First-principles data

We ran DFT (PBEsol) on LaRu2Ge2 in I4/mmm and found that its cell volume per atom is 18 Å3/atom.
When Bi₂CoLi₆ in P6̄2m is calculated with PET-OMat-S (machine-learned potential) (remark: without LO-TO splitting), the highest Γ-point phonon frequency is 385 cm-1.
We ran SevenNet-l3i5 (machine-learned potential) on a 2D sheet of MoTe₄Ti (uniaxial strain of +2% parallel to the shortest primitive vector, no Poisson relaxation) (remark: doubtful: it relaxed to a cell whose proportions differ from the given one's by over 8%) and found that its strain-induced change in total energy is 1.444 meV/atom and its uniaxial stress (tension positive) is 0.595 N/m.
We ran DFT (r2SCAN) on HfSn in Pm3̄m and found that its near-Fermi-level density of states (DOS, window half-width ≈ 0.2 eV) is 1.176 states/eV per atom and its Fermi-surface average of vF is 3.724 10⁵ m/s.
We ran vdW-DF2 on CuNiTi in I4mm (+1% axial strain in the [110] direction) and found that its near-Fermi-level density of states (DOS, window half-width ≈ 0.2 eV) is 0.535 states/eV per atom, its Fermi-surface average of vF is 3.307 10⁵ m/s, its strain-induced change in total energy is 0.899 meV/atom and its uniaxial tensile stress (negative in compression) is 2.179 GPa.
When In₇N₈Y in P4/mmm is calculated with DFT (LDA), the calculated bandgap energy is 0.0 eV.
We ran RPBE+SOC on Al₁₀MoW in P312 (at 8 gigapascals) and found that its cell volume per atom is 15 Å3/atom.
When NiZnTi2O6 in R3 (-3% uniaxial strain along [1-100]) is calculated with rigid-ion Morse (force field), the cell volume per atom is 10 Å3/atom.
We ran DFT (PBE) on BSi₂Ta₆ in P6̄2m and found that its cell volume per atom is 16 Å3/atom.
When Li₃O₁₂TaTe₄ in P1 is calculated with GLLB-SC, the conduction-band effective mass is 1.34 m_0.
When MoReTe₄ in P6̄m2 is calculated with DFT (LDA), the near-Fermi-level density of states (DOS, window half-width ≈ 0.2 eV) is 0.657 states/eV per atom and the largest on-site spin moment is 0.001 μ_B.
When BaHf₂O₆Sr in P4/mmm is calculated with DFT (PBE), the conduction-band effective mass is 0.46 m_0.
We ran revPBE on Ni₇Si₄ in P6̄m2 ((0001) in-plane biaxial strain of +3%) and found that its calculated bandgap energy is 0.0 eV.
We ran DFT (PBEsol) on Co₃GeNi₅Si₃ in Pm and found that its ΔEf is -0.5 eV atom⁻¹.
We ran DFT (LDA) on ZB AsGa ((110) in-plane biaxial strain of +1.5%) and found that its strain-induced change in total energy is 4.859 meV/atom and its mean biaxial stress (tension positive) is 2.302 GPa.
We ran PET-MAD-S 1.6 (machine-learned potential) on WSiC2 in P-4m2 (remark: without LO-TO splitting) and found that its highest Γ-point phonon frequency is 761 cm-1.
We ran EAM (force field) on Co₂Cu in P3̄m1 and found that its wavenumber of the lowest-lying optical phonon at the Brillouin zone centre (negative if imaginary) is 102.8 cm-1.
When Mo₅W₃ in Cmm2 is calculated with DFT (PBEsol), the ΔEf is 0.0 eV atom⁻¹.
When Ag₆AlBi in Pmm2 is calculated with DFT (PBEsol) (remark: doubtful: it includes the strain energy of another functional's geometry), the ΔEf is 0.0 eV atom⁻¹.
We ran DFT (PBE) on CoFe₆Pt in P4/mmm ((110) in-plane biaxial strain of -3%) and found that its near-Fermi-level density of states (DOS, window half-width ≈ 0.2 eV) is 0.572 states/eV per atom, its spin polarisation near the Fermi level is -40.78 % and its largest on-site spin moment is 2.789 μ_B.
When Mn6ZnGeC2 in P4/mmm (+1.5% uniaxial strain along [001]) is calculated with DFT (PBE), the calculated bandgap energy is 0.0 eV.
We ran SCAN on B₇P₈Sc in Pmm2 and found that its near-Fermi-level density of states (DOS, window half-width ≈ 0.4 eV) is 0.166 states/eV per atom.
When HfSi₄Ti₃ in Pmn2₁ ((001) in-plane biaxial strain of -1.5%) is calculated with DFT (PBE) (remark: doubtful: the average over energy may be far from the value at the Fermi level itself, and can even change the other way), the near-Fermi-level density of states (DOS, window half-width ≈ 0.4 eV) is 0.346 states/eV per atom.
When MgO₄Sn₂Zn in P4mm is calculated with AM05, the conduction-band effective mass is 0.36 m_0.